## interstitial H in amorphous In-Zn-O with an In/Zn atomic ratio of 1/3, q = -1, hydroxyl site: O coordinated by Zn (1.91 Å), Zn (1.93 Å), next O 1.72 Å away from H
r2SCAN meta-GGA results
remark: a learned potential made the glass; this method's wavenumbers just missed their lab check
O-H stretching mode frequency (harmonic): 3372 1/cm
d(O–H): 0.981 angstrom
q_Bader(H): 0.61 e

## interstitial H in a non-crystalline In-Ga-Zn mixed oxide (In:Ga:Zn = 2:2:1 by moles of metal), q = -1, O–H configuration, O bonds to Zn/Ga/Zn of 1.91/1.98/2.46 Å, second-shortest H–O distance 1.62 Å
r2SCAN meta-GGA results
remark: a learned potential made the glass; this method's wavenumbers just missed their lab check
O-H stretching mode frequency (harmonic): 3054 1/cm
d(O–H): 0.995 angstrom
q_Bader(H): 0.61 e

## hydrogen interstitial (H_i) in a-InGaZnO4 quenched at a rate of 270 K/ps, q = -1, O–H configuration, O bonds to In/Zn/In of 2.15/2.27/2.28 Å, second-shortest H–O distance 2.14 Å
r2SCAN meta-GGA results
remark: a learned potential made the glass; this method's wavenumbers just missed their lab check
O-H stretching mode frequency (harmonic): 3537 1/cm
d(O–H): 0.977 angstrom
q_Bader(H): 0.60 e

## interstitial H in amorphous In-Ga-Zn oxide (In:Ga:Zn = 1:3:6), charge +1, as a hydroxyl whose O is bonded to Ga at 1.85 Å, Zn at 2.09 Å, with the next O 1.54 Å from H
r2SCAN meta-GGA results
remark: a learned potential made the glass; this method's wavenumbers just missed their lab check
O-H stretching mode frequency (harmonic): 2712 1/cm
d(O–H): 1.016 angstrom
q_Bader(H): 0.64 e